Simulation summary

Q: What does r2SCAN give for TiVGe (P4/nmm)?
A: The ρλ product along [001] is 20.38 10⁻¹⁶ Ω m².

Q: What does TM give for MgScIrPt intermetallic (P4mm, no. 99)?
A: The ρλ product along [001] is 19.38 10⁻¹⁶ Ω m².

Q: What does PBEsol give for the scandium zirconium arsenide Sc3ZrAs2 (P-4m2, no. 115) (on the lattice of Sc3ZrSb2)?
A: The ρλ product along [001] is 47.97 10⁻¹⁶ Ω m².

Q: What does r2SCAN give for Sc2CuZn3 intermetallic (R-3m, no. 166)?
A: The ρλ product along [001] is 14.13 10⁻¹⁶ Ω m².

Q: What does r2SCAN give for Hf2Sn (I4/mcm)?
A: The ρλ product along [001] is 12.14 10⁻¹⁶ Ω m².

Task: estimate the PBEsol result for Ta2Au2In intermetallic (I4/mmm, no. 139).
Answer: ρλ product along [001] 13.53 10⁻¹⁶ Ω m²

Task: estimate the PBEsol result for BaPt3Ga2 (P6/mmm).
Answer: ρλ product along [001] 7.638 10⁻¹⁶ Ω m², Poisson's ratio from the Hill-averaged bulk and shear moduli 0.301, polycrystalline longitudinal sound velocity 4.148 km/s, polycrystalline shear wave velocity 2.214 km/s and θD from elastic constants 277.6 K

Task: estimate the PBEsol result for the barium magnesium germanide BaMg2Ge2 (I4/mmm, no. 139) (on the lattice of BaMg2Au2).
Answer: ρλ product along [001] 12.57 10⁻¹⁶ Ω m²

Q: What does PBEsol give for AlRu (P4/mmm)?
A: The ρλ product along [001] is 5.480 10⁻¹⁶ Ω m².

Task: estimate the PBEsol result for IrAl intermetallic (P3m1, no. 156) (on the lattice of NiAl).
Answer: ρλ product along [001] 16.47 10⁻¹⁶ Ω m²

Task: estimate the r2SCAN result for the magnesium yttrium sulfide MgY2S3 (P-3m1, no. 164) (remark: doubtful).
Answer: ρλ product along [001] 166.4 10⁻¹⁶ Ω m²

Q: What does r2SCAN give for MgTi intermetallic (P-6m2, no. 187)?
A: The ρλ product along [001] is 369.9 10⁻¹⁶ Ω m².